Calculated properties

formula  space group  theory  average distance between Hf and its 16 nearest neighbours [Å]  average distance between Zr and its 16 nearest neighbours [Å]
HfZrCoNi3Si4  P2  r²SCAN  2.964  2.965